r²SCAN with HSE06 band edges + a hydrogenic model with r²SCAN's band mass run on tetragonal BTO, Nb substituting for Ti, at the chemical-potential limit giving the lowest formation energy, Δμ(Nb) = 0 eV, Δμ(Ti) = -1.22 eV (elemental references) (remark: the perfect host is probably unstable at 0 K; not checked against measurements) finished: formation energy E_f of the defect with charge 0 for a Fermi level at the top of the valence band = 0.25 eV
scalar-relativistic LDA run on an isolated pair of neutral Zr and Sn atoms, lowest electronic state found, relative to the separate atoms (remark: not checked against measurements) finished: interatomic potential at 0.7 Å = 983.5 eV, interatomic potential at 0.8 Å = 583.7 eV, interatomic potential at 0.9 Å = 359.0 eV, interatomic potential at 1 Å = 230.0 eV, interatomic potential at 1.1 Å = 151.7 eV, interatomic potential at 1.2 Å = 101.3 eV
PBE0-D3(BJ)//ωB97X-D3(BJ) run on H⁺ fragment ion production via e⁻ + SrH2 → SrH + H⁺ + 2e⁻ in the gas phase (remark: not checked against measurements) finished: minimum energy thermochemically required for the reaction at 0 K = 15.90 eV
r²SCAN+rVV10 run on Ruddlesden-Popper Sr2TiO4 with 2 La for Sr and 2 Sc for Ti in 4 formula units, lowest arrangement found, stress-free, space group Pc (remark: not checked against measurements) finished: mean distance between strontium and its coordinating neighbours = 2.659 Å, min. Sr bond length = 2.396 Å, Sr effective coordination number = 7.9, max. Sr displacement from ideal site = 0.06 Å, mean distance between lanthanum and its coordinating neighbours = 2.526 Å, min. La bond length = 2.327 Å
harmonic transition-state theory on r²SCAN+rVV10//rev-vdW-DF2 run on the reaction cyclo[CCCH2CH2CH(O)CH]* → CCH2CH2CH(O)CHC* on Ru(0001) (remark: the same calculation in rev-vdW-DF2 missed its lab check on barriers) finished: log10 k_fwd (s⁻¹) at 200 °C = 9.3, log10 k_fwd (s⁻¹) at 300 °C = 9.9, log10 k_fwd (s⁻¹) at 400 °C = 10.4, log10(k_−1/s⁻¹), reverse step, T = 300 °C = 1.1
BEEF-vdW on rescaled rev-vdW-DF2 geometries run on I in place of one Si atom 4.4 Å below the Co/Si-terminated CoSi(100) surface (remark: the same calculation in rev-vdW-DF2 missed its lab check on pure metals; the clean slab may be magnetic) finished: substitution energy of I for Si (I referenced to gas-phase HI minus ½ H2, Si to solid Si) = 5.56 eV
ωB97M-V/SMD//B3LYP-D4 run on the aqueous oxidation of the Si-C bond of SiF3-CH3 (a cluster model of a low-k organosilicate) by peracetic acid, 3 further explicit waters, etchant at 1 mol/L, multistep oxidation (remark: this method missed its lab check; probably too high, as this functional overestimates saddles with a long O-O bond) finished: electronic energy of the second transition state relative to the separated reactants (C-O forms, Si-C breaks and O-O breaks) = 76.0 kJ/mol
HSE06 run on HfO2:Y (Pca2₁, 12.5% cation-site substitution, 3.12% of O sites vacant for charge balance), cell and ions relaxed to zero stress, single Hf28Y4O62 SQS cell, single-domain state, 1 along the long axis, 3 along P measured from the fluorite phase (remark: not checked against measurements) finished: stress-form piezoelectric constant (e33) = -0.58 C m⁻², stress-form piezoelectric constant (e31) = -0.45 C m⁻², stress-form piezoelectric constant (e32) = -0.96 C m⁻², stress-form piezoelectric constant (e15) = 0.11 C m⁻², stress-form piezoelectric constant (e24) = 0.58 C m⁻²
r²SCAN-D4/SMD//B3LYP-D4 run on the aqueous cleavage of the Si-H bond of Si(OSiH3)3-H (a cluster model of silicon's native oxide) by OH⁻, 3 further explicit waters, etchant at 1 mol/L, associative path (remark: this method missed its lab check) finished: complexation free energy at 25 °C (reactant complex minus separated reactants) = 36.0 kJ mol⁻¹, Gibbs energy of activation for TS1 measured from the separated reactants (Si-O formation and H transfer, 25 °C) = 34.5 kJ mol⁻¹, Gibbs energy change from the separated reactants to the first intermediate (adduct) at 25 °C = 1.8 kJ mol⁻¹, G(TS2) − G(separated reactants) for the Si–H bond-breaking step at 25 °C = 40.3 kJ mol⁻¹, relative free energy of the bond-cleaved second intermediate bearing a new group on its center (25 °C, sum of isolated reactants set to zero) = 13.6 kJ mol⁻¹, free energy at 25 °C of the third activated complex (2 hydrogen transfers) with the separated reactants taken as zero = 10.1 kJ mol⁻¹
rev-vdW-DF2//r²SCAN+rVV10 run on amorphous SiO2 with 4.1 OH per nm², bis(cyclopentadienyl)ruthenium adsorbed on a full inhibitor layer of butylphosphonic acid (bound by BuPO3H2 + OH* → PC4H10O3* + H2O; 3.4 per nm²), 1.45 nm² cell (remark: not checked against measurements; one patch of a glass that a learned potential made; the slab has a lower form) finished: molecular adsorption energy (negative if bound) = -0.73 eV
RPBE//rev-vdW-DF2 run on dissociation of adsorbed CHCHCHCHCHO into adsorbed CHCHCHCCHO and H on Cu(111) finished: activation energy from the adsorbed reactant = 0.97 eV
HSE06-D3(BJ)//r²SCAN+rVV10 run on (110)-oriented rutile TiO2 with a bare surface, reaction Ti(hfac)2* + Hhfac(g) → Ti(hfac)3* + H* (on O) at a top Ti atom (originally bonded to 5 O), 1.15 nm² surface cell (remark: not checked against measurements; a state may be metastable; crowded by its periodic images; sensitive to the slab's thickness) finished: reaction energy ΔE for taking up the ligand = -0.34 eV
HSE06 on r²SCAN geometries run on a-GaZnO (Ga:Zn = 2:1), H atom (neighbours Ga at 1.54 Å (which has 4 O); nearest O at 2.58 and 2.59 Å) at an O vacancy holding one H (charge -1; as H on metal; the missing O was bonded to 3 Ga; nearest metals Ga at 1.4 Å, Ga at 1.6 Å, Ga at 2.2 Å, Ga at 3.4 Å and Zn at 3.4 Å) (remark: such values missed their lab check, which had only other elements; a learned potential made the glass; metals trap two of the electrons, and in HSE06 such forms are almost never as stable as charge +1) finished: C_Q(²H) = 0.078 MHz, quadrupolar asymmetry parameter η_Q = 0.01
PBEsol run on NiSi2, (331) surface, fluorite structure, unreconstructed, terrace ending in a whole Si-Ni-Si layer, vicinal to (111), lowest-energy edge termination in PBEsol at midway chemical potentials, whose least coordinated atom is Ni with 6 neighbours, stoichiometric (remark: not checked against measurements) finished: work function = 4.7 eV
r2SCAN run on SiGe (F-43m) at a substitutional In doping level of 8.7×10²⁰ cm⁻³ (Si-site dopant fraction x = 3.7%), ordered alloy supercell, periodic charge-neutral doping, pristine r2SCAN lattice constants, SOC not included (remark: not checked against measurements) finished: band velocity at E_F normalised to the undoped value after correction for band folding by the dopant array = 0.97, spectral weight of the band crossing E_F after unfolding = 74 %, In-projected weight of the band at E_F = 9.4 %, replaced-atom character of the undoped band at the Fermi surface = 1.5 %
B2GP-PLYP-D3(BJ)//ωB97X-D3(BJ) run on electron-attachment-induced cleavage of vapor-phase HfH2 into neutral HfH and the atomic hydrogen anion (remark: not checked against measurements) finished: minimum energy thermochemically required for the reaction at 0 K = 2.31 eV
transition-state theory on HSE06-D3(BJ)//r²SCAN+rVV10 run on W native oxide, modeled as a-WO3 with 4.1 OH/nm², reaction O-H* + HfCp(OMe)3 → O-Hf(C5H5)(OMe)2* + MeOH (HfCp(OMe)3 = (cyclopentadienyl)trimethoxohafnium), 10 Pa gas pressure, 1.46 nm² cell (remark: r2SCAN+rVV10 missed its lab check on sticking probabilities; a structure isn't fully relaxed; an upper limit; no saddle was found; one patch of a glass that a learned potential made; the adsorbed molecule has a nearly broken bond) finished: common logarithm of the net per-site reaction rate in s⁻¹ at 150 °C, competition from other reactions ignored = 4.1, common logarithm of the net per-site reaction rate in s⁻¹ at 250 °C, competition from other reactions ignored = 4.1, common logarithm of the net per-site reaction rate in s⁻¹ at 350 °C, competition from other reactions ignored = 4.1, common logarithm of the net per-site reaction rate in s⁻¹ at 450 °C, competition from other reactions ignored = 4.0
PBEsol run on (21-34) TB in WC-type MoP (remark: not checked against measurements) finished: separation energy = 3.26 J/m²
transition-state theory on r²SCAN+rVV10 run on clean TiN(100), reaction HfCl4 → HfCl3* + Cl* at a full inhibitor layer of bis(dimethylamino)dimethylsilane (bound by SiMe2(NMe2)2 → SiC4H12N* + C2H6N*; 1.1 per nm²), less one molecule per cell,, 10 Pa gas pressure, 1.78 nm² cell (remark: not checked against measurements; with estimated vibrations) finished: log10 of the first-order pre-exponential factor for reaction of the adsorbed species in s⁻¹ at 250 °C = 13.1
ωB97M-V/SMD//B3LYP-D4 run on intermediate in the aqueous oxidation of the Si-H bond of SiH-H on an edge of a ten-atom cage cut from silicon and capped with H, as on a (100) face (a cluster model of silicon) by H2O2, 3 further explicit waters, etchant at 1 mol/L, multistep oxidation; at this point: adduct finished: Wiberg index of the scissile Si–H bond to the leaving group = 0.90, IAO atomic charge at the Si centre = 0.52 e, IAO partial charge of the leaving hydrogen atom = -0.16 e, Wiberg index of the Si–O bond just formed = 0.35
PBEsol on rescaled r²SCAN geometries run on Mo (Im-3m), Ti-Ti pair (Ti on Mo's site), 108-site supercell, 3.14 Å apart, on lattice sites 3.15 Å apart, sharing 4 host neighbours (remark: the same calculation in r2SCAN missed its lab check on indium's pairs in Cu and Ag) finished: binding energy (positive for attraction) = -0.102 eV
r²SCAN-D4//ωB97X-D3(BJ) run on the gas-phase dissociative ionization e⁻ + Si(NHMe) → Si + NHMe⁺ (rearranged) + 2 e⁻ (remark: not checked against measurements) finished: minimum energy thermochemically required for the reaction at 0 K = 10.24 eV
PBEsol run on polar orthorhombic (Pca21) ZrO2 with N on 3.12% of the anion sites and compensating vacancies on 1.56% of the O sites, (001) film at 0% biaxial strain, Zr32O61N2 cell, single domain, axis 1 the long one and 3 along the polarization as counted from fluorite (remark: not checked against measurements) finished: stress-form piezoelectric constant (e33) = -1.19 C m⁻², stress-form piezoelectric constant (e31) = -1.24 C m⁻², stress-form piezoelectric constant (e32) = -1.56 C m⁻², stress-form piezoelectric constant (e15) = -0.19 C m⁻², stress-form piezoelectric constant (e24) = 0.74 C m⁻²
HSE06 on r²SCAN geometries run on a-InZnO (In:Zn = 2:1), O vacancy (charge +1; the missing O was bonded to 4 In; nearest metals In at 1.7 Å, In at 2.4 Å, In at 2.5 Å, In at 2.8 Å and Zn at 3.6 Å) (remark: not checked against measurements; a learned potential made the glass; it may ionize in a larger cell; this form is never the stable one in HSE06) finished: rms EPR linewidth ΔB_rms (whole pattern, In, Ga and H hyperfine structure) = 402.1 mT, root-mean-square width of the entire electron spin resonance spectrum arising from indium, gallium and hydrogen hyperfine interactions (neglecting the nucleus that broadens it most) = 19.7 mT, normalized participation ratio of the spin density (~170-atom cell) = 0.036